Benchmark for Na2Mn(NH2)4 (P21/c)

Density
- measured: 1.86 g/cm³ (single crystal, monoclinic, direct density measurement)
- measured: 1.89 g/cm³ (single crystal, X-ray density, X-ray diffraction)
- calculated, DFT-r2SCAN: 1.96 g/cm³